* monoclinic Ti5Co6Ni (space group C2/m): GAM density of states within about 0.4 eV of the Fermi level 0.838 states/eV per atom
* trigonal Ta5VCN5 (space group P3m1), neutral Ta vacancy (site 4 of 5), 48 atoms/cell: r2SCAN+rVV10 density of states within about 0.4 eV of the Fermi level 0.241 states/eV per atom
* monoclinic Y3Ru3Ga8 (space group C2/m), neutral Ga self-interstitial, 28 atoms/cell: mTASK density of states within about 0.4 eV of the Fermi level 0.413 states/eV per atom
* triclinic Au5GaSn4 (space group P1), In on the Sn site (site 2 of 4), site fraction 1/12: v2-sregTM density of states within about 0.4 eV of the Fermi level 0.391 states/eV per atom
* L12 NbRu3 (space group Pm-3m), Pd substituting for Nb, 1 in 8: AM05 density of states within about 0.4 eV of the Fermi level 1.124 states/eV per atom
* Hf4ZrBN4 (space group I4/m): SCAN+rVV10 density of states within about 0.4 eV of the Fermi level 0.236 states/eV per atom
* Y2Ir4GeSi3 (space group P-4m2), neutral B interstitial, 30-atom cell: OFR2 density of states within about 0.4 eV of the Fermi level 0.392 states/eV per atom
* monoclinic MgCdHf2Pt3 (space group Pm): r2SCAN+SOC density of states within about 0.4 eV of the Fermi level 0.357 states/eV per atom
* trigonal Hf15TiZn4Ge4C8 (space group P3m1): PBEsol density of states within about 0.4 eV of the Fermi level 0.439 states/eV per atom
* tetragonal TiMoCo6 (space group P4/mmm), neutral Ti-on-Co antisite (next to 8 Co and 4 Ti), 32 atoms/cell: PBEsol density of states within about 0.4 eV of the Fermi level 0.976 states/eV per atom
* MgLaPd2 (space group R-3m), neutral Pd vacancy, 64-atom cell: r2SCAN+SOC density of states within about 0.4 eV of the Fermi level 0.446 states/eV per atom
* monoclinic WCu4 (space group Pm), neutral Cu-on-W antisite (14-fold site), 30 atoms/cell: r2SCAN+D3(BJ)-ATM density of states within about 0.4 eV of the Fermi level 0.522 states/eV per atom
* orthorhombic K3Ag2F7 (space group Ccce): vdW-DF-cx density of states within about 0.4 eV of the Fermi level 0.257 states/eV per atom
* Ni14GaAl (space group P4/mmm), neutral Al-on-Ni antisite (site 2 of 5), 32-atom cell: PBEsol density of states within about 0.4 eV of the Fermi level 1.246 states/eV per atom, spin polarisation near the Fermi level -34.17 %, largest spin moment on one atom 0.474 μB
* NiP2 (space group Pnnm): MS1 density of states within about 0.4 eV of the Fermi level 0.184 states/eV per atom
* rhombohedral ScSnO2 (space group R-3m), neutral Sn self-interstitial, 28 atoms/cell: r2SCAN+SOC density of states within about 0.4 eV of the Fermi level 0.113 states/eV per atom
* In5Se8 (space group I-4m2), Pb substituting for In (6-fold site), 1 in 10: optB88-vdW (remark: doubtful: the average over energy may be far from the value at the Fermi level itself, and can even change the other way) density of states within about 0.4 eV of the Fermi level 0.628 states/eV per atom
* tetragonal Pt5Au4 (space group I4/mmm), neutral Au vacancy, 27 atoms/cell: MVS density of states within about 0.4 eV of the Fermi level 0.767 states/eV per atom
* monoclinic Ti2NbMo3 (space group C2): BEEF-vdW density of states within about 0.4 eV of the Fermi level 0.963 states/eV per atom
* trigonal TaSn2PtSe8 (space group P3m1), P on the Se site (site 5 of 8), site fraction 1/32: r2SCAN+rVV10 density of states within about 0.4 eV of the Fermi level 0.247 states/eV per atom
* orthorhombic CaV3Sb4 (space group Fmmm), Nb on the vanadium site (site 1 of 2), site fraction 1/12: r²SCAN density of states within about 0.4 eV of the Fermi level 0.743 states/eV per atom
* tetragonal CaCu6As2 (space group P4/mmm), neutral As self-interstitial, 36 atoms/cell: HSE06 density of states within about 0.4 eV of the Fermi level 0.236 states/eV per atom
* hexagonal WRh3 (space group P6_3/mmc), Sr on the W site, site fraction 1/6: r²SCAN density of states within about 0.4 eV of the Fermi level 0.694 states/eV per atom
* monoclinic Ti3Ta3Si4 (space group C2), neutral Ti vacancy (site 2 of 2), 30 atoms/cell: PBEsol (remark: doubtful: it relaxed to a cell whose proportions differ from the given one's by over 8%) density of states within about 0.4 eV of the Fermi level 0.474 states/eV per atom
* Sc2HfB6 (space group P6/mmm), neutral B vacancy, 27-atom cell: HSE06 density of states within about 0.4 eV of the Fermi level 0.246 states/eV per atom
* trigonal SnPtS3Te (space group P3m1): LDA (VWN) density of states within about 0.4 eV of the Fermi level 0.372 states/eV per atom
* tetragonal La2Ni4InGa3 (space group P-4m2), neutral La-on-Ga antisite (4-fold site), 30 atoms/cell: PBEsol density of states within about 0.4 eV of the Fermi level 0.743 states/eV per atom
* tetragonal HfVGa (space group I4/mmm), W on the vanadium site, site fraction 1/10: PBEsol density of states within about 0.4 eV of the Fermi level 0.827 states/eV per atom
* tetragonal MgTiNi (space group P4/nmm), neutral Mg-on-Ni antisite, 24 atoms/cell: r²SCAN density of states within about 0.4 eV of the Fermi level 0.734 states/eV per atom
* trigonal InAl2PSb2 (space group P3m1): PBEsol density of states within about 0.4 eV of the Fermi level 0.071 states/eV per atom
* monoclinic Mg2RhCoSb2 (space group C2/c), Bi on the Sb site, site fraction 1/8: PBEsol density of states within about 0.4 eV of the Fermi level 0.570 states/eV per atom, spin polarisation near the Fermi level -2.66 %, net spin moment of the cell 3.835 μB, largest spin moment on one atom 0.863 μB
* cubic Mo3Zn (space group Pm-3n): PBEsol density of states within about 0.4 eV of the Fermi level 0.705 states/eV per atom